| Formula | Space group | System | Method | Remark | Result |
|---|---|---|---|---|---|
| La$_2$Ag$_4$ZnAl$_3$ | C222, #21 | Ge substitutional on Al (Ge$_\text{Al}$) (4-fold site), sublattice concentration 1/9 | r²SCAN | - | average DOS within approximately ±0.4 eV of the Fermi level 0.583 states/eV per atom |
| Mg$_3$RhZn$_8$ | Cm, #8 | neutral Zn-site vacancy (V$_\text{Zn}$) (site 1 of 4), supercell size: 36 atoms | r²SCAN | - | average DOS within approximately ±0.4 eV of the Fermi level 0.255 states/eV per atom |
| InFeF$_3$ | Pm$\bar{3}$m, #221 | - | BEEF-vdW | - | average DOS within approximately ±0.4 eV of the Fermi level 0.690 states/eV per atom; electron spin polarization in an energy window around E$_F$ -100 %; largest local magnetic moment (spin contribution) 3.684 Bohr magnetons |
| BaIr$_2$RhGa$_4$ | R$\bar{3}$m, #166 | Pt substitutional on Ir (Pt$_\text{Ir}$), sublattice concentration 1/8 | GGA-PBEsol | - | average DOS within approximately ±0.4 eV of the Fermi level 0.417 states/eV per atom |
| YIn$_3$N$_4$ | Pm$\bar{3}$m, #221 | neutral N-site vacancy (V$_\text{N}$) (next to 6 In), supercell size: 32 atoms | r²SCAN | - | average DOS within approximately ±0.4 eV of the Fermi level 0.161 states/eV per atom |
| La$_3$Te$_2$S | P$\bar{3}$m1, #164 | neutral La self-interstitial (La$_\text{i}$), supercell size: 24 atoms | HSE | - | average DOS within approximately ±0.4 eV of the Fermi level 0.440 states/eV per atom |
| VNbW$_2$O$_{10}$ | P4mm, #99 | neutral O-site vacancy (v$_\text{O}$) (next to 1 Nb and 1 W), supercell size: 28 atoms | GGA-PBEsol | doubtful: the moment doesn't fit the electron count, so bands are partly filled on this k-mesh | average DOS within approximately ±0.4 eV of the Fermi level 0.243 states/eV per atom; electron spin polarization in an energy window around E$_F$ 4.90 %; M$_{tot}$ per cell 1.571 Bohr magnetons; largest local magnetic moment (spin contribution) 0.488 Bohr magnetons |
| Sr$_2$NiCuSb$_2$ | P$\bar{6}$m2, #187 | neutral Ni-site vacancy (V$_\text{Ni}$), supercell size: 24 atoms | r²SCAN | doubtful | average DOS within approximately ±0.4 eV of the Fermi level 0.429 states/eV per atom |